Ag₃PSe₄ [I4̄2m], temperature: 600, bands: hse06, doping: 21 | Boltzmann transport at a constant relaxation time (r2SCAN's bands fitted to HSE06's, with spin-orbit coupling) | n-type PF_max (600 K, τ = 10 fs): 4.1 μW/(cm K²) | maximum n-type power factor along the best axis at 600 K (τ = 10 fs): 4.2 μW/(cm K²) | thermoelectric power factor (PF) anisotropy ratio, best/worst axis, with electron doping optimized for the best axis (T = 600 K): 1.1 | CRTA Seebeck coefficient α at a p-type doping level of 10²¹ cm⁻³ and 600 K: 171 μV/K | conductivity mass for p-type doping of 10²¹ cm⁻³ at 600 K: 1.18 mₑ | complexity factor N_v*K* for p-type doping of 10²¹ carriers/cm³ at 600 K: 5.6
Rb12Th6Se19 [P1] | r2SCAN+rVV10 | average volume per atom: 34 Å³/atom
Al₂As₆Ga₃Zn [P31m], (101̄0)-oriented surface | DFT (r2SCAN) | WF: 5.6 eV
Ag₃CuGe₂Si₂Te₁₂Zn₄ [P1] | DFT (r2SCAN) | heat of formation: -0.2 eV atom⁻¹
CaCu2O2 [I41/amd] | r2SCAN+U | calculated bandgap energy: 2.3 eV
Fe7Ga4Al20 [Pm-3], (201) surface, no spin | DFT (PBEsol) (remark: may be polar) | surface energy γ: 1.8 J m-2
Au₃CsIn₆ [R3̄m] | DFT (r2SCAN) | compression modulus: 39 GPa
AlH₆Y [R3̄m] | DFT (r2SCAN) | compression modulus: 77 GPa
HfNb₄Ti₂ [R3̄m], (011̄5)-oriented surface | DFT (r2SCAN) | WF: 3.5 eV
Al₃B₄W₄ [Immm] | r2SCAN+rVV10, quasi-harmonic to first order | r2SCAN-calculated average linear thermal expansivity at room temperature: 6.0 ppm/°C | average linear thermal expansion coefficient from 300 to 1000 K calculated with r2SCAN: 7.1 ppm/°C | Grüneisen γ (300 K, r²SCAN): 1.62 | constant-volume thermal pressure coefficient at room temperature from the r2SCAN functional: 4.56 MPa/K
Na2Ca3Br6Cl2 [R-3m] | hybrid DFT (HSE06) | calculated smallest direct gap: 6.03 eV | calculated band gap including spin-orbit coupling: 5.79 eV
kusachiite (copper bismuth oxide) | r2SCAN+U (remark: without scattering by spins) | κ_ph,a (300 K, r2SCAN+U BTE): 4.64 W/(m K) | b-axis lattice thermal conductivity κ_l at room temperature from Boltzmann transport theory at the r²SCAN+U level: 4.64 W/(m K) | r²SCAN+U Boltzmann transport lattice thermal conductivity κ_lat along [001] at room temperature: 5.69 W/(m K) | largest eigenvalue of κ_lat (r2SCAN+U, phonon BTE, T = 300 K): 5.69 W/(m K) | average κ_L at room temperature without isotope scattering (r2SCAN+U, phonon BTE): 5.00 W/(m K)